First-principles data

When neutral lithium at an interstitial site in GeSi$_6$C$_6$Sn [Cm] (42-site supercell, all Δμ = 0 relative to the elemental phases) is calculated with PBEsol, the formation energy is 1.13 eV.
When gallium incorporated on the silicon sublattice (site 3 of 5) in Sn$_3$Si$_5$Ge$_8$ [Pm] (1 out of 10) is calculated with HSE06, the calculated widest gap near the Fermi level is 0.438 eV and the calculated gap between filled and empty levels is 0.000 eV.
When K$_4$InBr$_5$ [I4/m] is calculated with PBEsol, the volume is 35.1 Å³/atom.
When GaAl$_2$P$_3$ [P31m] is calculated with HSE06, the calculated band gap is 2.38 eV.
When Sb$_4$SeTe$_5$ [R3m] is calculated with r²SCAN+D3(BJ), the lattice constant a is 4.236 Å and the lattice constant c is 61.11 Å.
We ran MS-B86bl on the (100) surface of In2AlAsSb2 [I-4m2] (8.8 Å film) and found that its electron affinity is 3.74 eV.
When a nanosheet of Li$_2$PdBr$_6$ [P$\bar{3}$1m] (1-layer) is calculated with HSEsol, the electron affinity is 5.60 eV.
When CoNiIn$_{12}$ [I4/mmm] is calculated with BEEF-vdW (remark: doubtful: it includes the strain energy of another functional's geometry), the energy of mixing from NiIn6 and CoIn6 in the P4/mmm structure is 0.374 meV/atom.
When a neutral Rb interstitial in RbNaHgF6 [P312] (27-atom cell, from the pure elements) is calculated with LDA (remark: doubtful: it includes the strain energy of another functional's geometry), the formation energy is -6.03 eV.
We ran MS-PBEl on scandium incorporated on the titanium sublattice in gamma-CuTi-type TiAg (1 out of 16) (remark: doubtful: it includes the strain energy of another functional's geometry) and found that its substitution energy is 0.21 eV.
We ran HSE06 on RuPd3Si2Ge2 [Pm] and found that its calculated band gap is 0.00 eV.
When a nanosheet of SbSeO [C2] (2 layers thick) is calculated with r²SCAN+D3(BJ), the electron effective mass is 0.67 m_e.